triclinic SrVF6 in P-1, triclinic / r²SCAN+U / shear modulus of elasticity: 22.5 GPa / Young's modulus (Y): 58.7 GPa / Poisson's ratio: 0.30 / mass per unit volume: 4.19 g/cm3 / inverse volume compressibility: 49.5 GPa / universal anisotropy index A^U: 1.1
monoclinic Sm4Fe3B6 in C2/m, monoclinic / DFT (r2SCAN) / shear modulus of elasticity: 44.0 GPa / Young's modulus (Y): 115 GPa / Poisson's ratio: 0.30 / mass per unit volume: 7.40 g/cm3 / inverse volume compressibility: 91.6 GPa / universal anisotropy index A^U: 12